Simulation summary

We ran GGA-PBE on a substitutional N impurity at the O site (N_O) in alpha-aluminum oxide (sublattice concentration 1/24) and found that its cell length a is 4.814 Å, its lattice parameter c is 13.14 Å, its mean dopant-site bond length (CN = 4) is 1.968 Å and its change in cell volume per atom is 0.652 %. When Cr3Si-type Nb3Sb is calculated with r²SCAN, the cell length a is 5.281 Å, the volumetric mass density is 9.031 g/cc, the avg. NN distance r_NN is 2.718 Å and the average distance from Sb to its 12 nearest neighbors is 2.952 Å. Experimentally, Nb3Sb (Pm-3n) has a = 5.262 Å (A15) and a density of 9.126 g/cm³ (β-W). We ran GGA-PBE on a substitutional C impurity at the N site (C_N) in TaMoN2 (tantalum molybdenum nitride) (P-3m1) (25% C substitution) and found that its cell length a is 2.917 Å, its lattice parameter c is 5.786 Å, its mean dopant-site bond length (CN = 6) is 2.213 Å and its change in cell volume per atom is 1.446 %. When In2Ga3AlAs6 (indium gallium aluminum arsenide) (P3m1) is calculated with GGA-PBEsol, the cell length a is 4.106 Å and the lattice parameter c is 20.18 Å. We ran GGA-PBE on a substitutional Pb impurity at the Al site (Pb_Al) in In2AlSb3 (indium aluminum antimonide) (P3m1) (sublattice concentration 1/4) and found that its cell length a is 4.654 Å, its lattice parameter c is 11.33 Å, its mean dopant-site bond length (CN = 4) is 3.014 Å and its change in cell volume per atom is 3.005 %. When MgZn2SeTe2 (Imm2) is calculated with GGA-PBEsol, the cell length a is 4.253 Å, the b-axis length is 4.287 Å, the lattice parameter c is 18.12 Å, the volumetric mass density is 4.919 g/cc, the avg. NN distance r_NN is 2.574 Å and the minimum distance between any two atoms is 2.504 Å. When a substitutional Sn impurity at the Ge site (Sn_Ge) (next to 1 Ge, 4 Si and 5 W) in WGeSi (Amm2) (25% Sn substitution) is calculated with GGA-PBEsol, the cell length a is 3.283 Å, the b-axis length is 6.607 Å, the lattice parameter c is 16.24 Å, the mean dopant-site bond length (CN = 10) is 2.765 Å and the change in cell volume per atom is 3.857 %. We ran GGA-PBEsol on intermetallic ZnPt (P213) and found that its cell length a is 4.851 Å, its volumetric mass density is 15.16 g/cc, its avg. NN distance r_NN is 2.545 Å and its minimum distance between any two atoms is 2.545 Å. When intermetallic FeNi (R-3m) is calculated with GGA-PBE, the cell length a is 2.516 Å, the lattice parameter c is 12.39 Å, the volumetric mass density is 8.399 g/cc, the avg. NN distance r_NN is 2.516 Å and the minimum distance between any two atoms is 2.516 Å. Experimentally, FeNi (tetrataenite, P4/mmm) has a density of 8.275 g/cm³ (calculated from cell). We ran GGA-PBEsol on TiPdSi2 (Pmc21) and found that its cell length a is 3.728 Å, its b-axis length is 4.758 Å, its lattice parameter c is 6.525 Å, its volumetric mass density is 6.039 g/cc, its avg. NN distance r_NN is 2.442 Å and its minimum distance between any two atoms is 2.435 Å. We ran GGA-PBEsol on a substitutional S impurity at the N site (S_N) in ordered Sc0.5Al0.5N (R-3m) (sublattice concentration 1/14) and found that its cell length a is 3.070 Å, its lattice parameter c is 14.95 Å, its mean dopant-site bond length (CN = 6) is 2.357 Å and its change in cell volume per atom is 4.212 %. When C substituting for N in Cu2NF (P-4m2) (12.5% C) is calculated with GGA-PBEsol, the cell length a is 2.859 Å, the lattice parameter c is 5.586 Å, the mean dopant-site bond length (CN = 4) is 1.873 Å and the change in cell volume per atom is -0.335 %. When a substitutional Sb impurity at the Ge site (Sb_Ge) (site 1 of 2) in ordered Ge2.5Si0.5N4 (I-4) (sublattice concentration 1/10) is calculated with GGA-PBEsol, the cell length a is 6.875 Å, the lattice parameter c is 6.736 Å, the mean dopant-site bond length (CN = 4) is 2.081 Å and the change in cell volume per atom is 3.529 %. We ran GGA-PBE on a substitutional N impurity at the O site (N_O) (3-fold site) in HfZr2TiO8 (hafnium zirconium titanium oxide) (P-42m) (12.5% N substitution) and found that its cell length a is 5.144 Å, its lattice parameter c is 5.122 Å, its mean dopant-site bond length (CN = 3) is 2.159 Å and its change in cell volume per atom is 2.325 %. When P substituting for Si (site 4 of 7) in SnSi7C6Ge2 (Pm) (1 in 14) is calculated with GGA-PBEsol, the cell length a is 5.813 Å, the b-axis length is 3.272 Å, the lattice parameter c is 11.20 Å, the mean dopant-site bond length (CN = 2) is 1.888 Å and the change in cell volume per atom is 0.049 %. We ran GGA-PBEsol on a substitutional In impurity at the Sn site (In_Sn) (site 2 of 2) in intermetallic Ag3Cu3Sn2 (Pm) (12.5% In substitution) and found that its cell length a is 4.885 Å, its b-axis length is 4.444 Å, its lattice parameter c is 5.917 Å, its mean dopant-site bond length (CN = 12) is 2.870 Å and its change in cell volume per atom is -0.357 %. When ordered GaSe0.875S0.125 (P1) is calculated with PBE+D3(BJ), the cell length a is 3.754 Å, the b-axis length is 6.493 Å and the lattice parameter c is 16.24 Å. When P substituting for Se in SiSe2 (C2/c) (1 in 24) is calculated with PBE+D3(BJ), the cell length a is 11.18 Å, the b-axis length is 5.782 Å, the lattice parameter c is 5.829 Å, the mean dopant-site bond length (CN = 2) is 2.237 Å and the change in cell volume per atom is -0.859 %. We ran rev-vdW-DF2 on ordered Sb2Se0.5Te2.5 (C2/m) and found that its cell length a is 20.27 Å, its b-axis length is 4.272 Å, its lattice parameter c is 7.392 Å and its lattice parameter β (conventional cell) is 96.95 °. We ran GGA-PBE on MAX-phase Ti2AlN and found that its cell length a is 2.995 Å, its lattice parameter c is 13.64 Å, its volumetric mass density is 4.287 g/cc, its avg. NN distance r_NN is 2.271 Å and its minimum distance between any two atoms is 2.083 Å. When it is measured, a = 2.99, c = 13.61 Å and the density is 4.3 g/cm³. We ran GGA-PBEsol on a substitutional In impurity at the Sn site (In_Sn) in intermetallic Rh2Sn (Pnma) (25% In substitution) and found that its cell length a is 5.511 Å, its b-axis length is 4.164 Å, its lattice parameter c is 8.078 Å, its mean dopant-site bond length (CN = 10) is 2.747 Å and its change in cell volume per atom is -0.278 %. We ran GGA-PBE on Sr2Pb2As3Cl3 (Cm) and found that its cell length a is 15.78 Å, its b-axis length is 4.409 Å, its lattice parameter c is 9.300 Å, its volumetric mass density is 5.212 g/cc, its avg. NN distance r_NN is 2.901 Å and its lattice parameter β (conventional cell) is 114.9 °. When intermetallic MgIn (Amm2) is calculated with r²SCAN, the cell length a is 4.760 Å, the b-axis length is 3.371 Å, the lattice parameter c is 5.888 Å, the volumetric mass density is 4.891 g/cc, the avg. NN distance r_NN is 3.078 Å and the average distance from In to its 12 nearest neighbors is 3.232 Å. We ran GGA-PBEsol on La3InN (P4/mmm) (under -1.2% of biaxial strain in the (001) plane) and found that its cell length a is 5.003 Å and its lattice parameter c is 5.095 Å. We ran r²SCAN on Se substituting for N (next to 1 Al and 3 In) in InAlN2 (R3m) (1 in 14) and found that its cell length a is 3.349 Å, its lattice parameter c is 16.87 Å, its mean dopant-site bond length (CN = 4) is 2.451 Å and its change in cell volume per atom is 5.695 %. We ran rev-vdW-DF2 on a substitutional In impurity at the Si site (In_Si) (site 1 of 2) in silicon carbide (SiC) (P-6m2) (sublattice concentration 1/18) and found that its cell length a is 3.120 Å, its lattice parameter c is 6.700 Å, its mean dopant-site bond length (CN = 3) is 2.083 Å and its change in cell volume per atom is 2.338 %. We ran GGA-PBEsol on AsP (R3m) and found that its cell length a is 3.640 Å, its lattice parameter c is 9.560 Å, its volumetric mass density is 4.810 g/cc, its avg. NN distance r_NN is 2.434 Å and its average distance from P to its 3 nearest neighbors is 2.434 Å. When YSc2In2N5 (R-3m) is calculated with GGA-PBEsol, the cell length a is 3.280 Å and the lattice parameter c is 39.78 Å. We ran r²SCAN on tetragonal rutile vanadium dioxide and found that its cell length a is 4.544 Å, its lattice parameter c is 2.837 Å, its volumetric mass density is 4.702 g/cc, its avg. NN distance r_NN is 1.914 Å and its minimum distance between any two atoms is 1.914 Å. In experiments on it, a = 4.555, c = 2.851 Å (rutile) and the density is 4.65 g/cm³ (tetragonal, theoretical density). When a substitutional Bi impurity at the vanadium site (Bi_V) in MoVS4 (molybdenum vanadium sulfide) (P-6m2) (sublattice concentration 1/4) is calculated with PBE+D3(BJ), the cell length a is 3.227 Å, the lattice parameter c is 11.86 Å, the mean dopant-site bond length (CN = 6) is 2.622 Å and the change in cell volume per atom is 5.806 %. When Pt3Pd3GeSi2 (Amm2) is calculated with GGA-PBEsol, the cell length a is 3.488 Å, the b-axis length is 11.31 Å and the lattice parameter c is 6.594 Å. We ran GGA-PBEsol on TaNbAl6 (C2/m) and found that its cell length a is 9.353 Å, its b-axis length is 3.827 Å and its lattice parameter c is 7.654 Å.